Calculated properties

Formula & Symmetry & System & Method & Remark & Substitution energy [eV] \\
\hline
monoclinic ordered CsNa$_{0.5}$Li$_{1.5}$As & Pm & Hg-on-Na substitution, 1 in every 4 substituted & mBEEF & doubtful: it includes the strain energy of another functional's geometry & 0.58 \\
monoclinic Ti$_8$N$_3$O & C2/m & Se-on-N substitution (site 1 of 2), 1 in every 9 substituted & r²SCAN & - & 4.02 \\
tetragonal NaGaGeO$_4$ & I$\bar{4}$ & Cd-on-Ga substitution, 1 in every 5 substituted & HSE06 & doubtful: it includes the strain energy of another functional's geometry & 5.31 \\
rhombohedral RbMg$_4$Sb$_3$ & R$\bar{3}$m & Bi-on-Mg substitution (4-fold site), 1 in every 16 substituted & r²SCAN & - & 2.29 \\
Ca2Ag3AlSn4 & C222 & Pb substituting for Sn (site 3 of 3), 1 in 12 & HSE06 & - & 0.43 \\
trigonal ordered Si$_{0.5}$Ge$_{0.25}$Sn$_{0.25}$ & P3m1 & Mg-on-Sn substitution (next to 3 Ge and 1 Si), 1 in every 12 substituted & PET-MAD-S 1.6 (machine-learned potential) & - & 0.87 \\
La4CuZn & P4/mmm & Ni substituting for Cu, 1 in 4 & MACE-MPA-0 (machine-learned potential) & - & -0.14 \\
monoclinic Pb$_3$Sn$_2$HgTe$_6$ & Pm & Ga-on-Pb substitution (site 2 of 3), 1 in every 6 substituted & r²SCAN & - & 0.89 \\
tetragonal BaYB$_{12}$ & P4/mmm & Ga-on-B substitution (site 1 of 3), 1 in every 24 substituted & SevenNet-l3i5 (machine-learned potential) & - & 1.98 \\
W2Mo4C5Si & P3m1 & Ga substituting for Si, 1 in 4 & HSE06 & - & 0.16 \\
monoclinic Cu$_2$HgSiSTe$_3$ & Cm & In-on-Hg substitution, 1 in every 4 substituted & r²SCAN & - & 0.01 \\
ScZn2 & P63/mmc & In substituting for Zn (6-fold site), 1 in 24 & optB88-vdW & doubtful: it includes the strain energy of another functional's geometry & 0.23 \\